Calculated properties

Hf-doped GaAs (F-43m, 6.25% of Ga sites substituted, 1.4×10²¹ cm⁻³), periodic neutral impurities, r2SCAN lattice of the undoped host, spin-orbit coupling neglected
functional: HSE06 on r²SCAN geometries
remark: not checked against measurements
mean energy of the second-lowest minority-spin Hf d level in the conduction band (above the valence band edge): 2.71 eV
bottom of the second-lowest minority-spin Hf d level in the conduction band (above the valence band edge): 2.55 eV
top of the second-lowest minority-spin Hf d level in the conduction band (above the valence band edge): 2.83 eV
filling of the second-lowest minority-spin Hf d level in the conduction band: 0.0 %
share on Hf of the second-lowest minority-spin Hf d level in the conduction band: 42 %